1. zinc-blende Si$_{0.5}$Ge$_{0.5}$, iridium-on-silicon substitution, an ordered alloy, charge 0, spin 1/2, about C3v symmetry, nucleus: Ge with 1 Ir at 2.39 Å and 3 Si at 2.39 Å, 2.39 Å from the atom with the most spin: r2SCAN on HSE06 geometries (remark: rough, as it's sensitive to the k-mesh; the isotropic part lacks core polarization) ⁷³Ge Fermi contact hyperfine interaction -27.4 MHz, b(⁷³Ge) (hyperfine tensor with A∥ = a + 2b) -7.83 MHz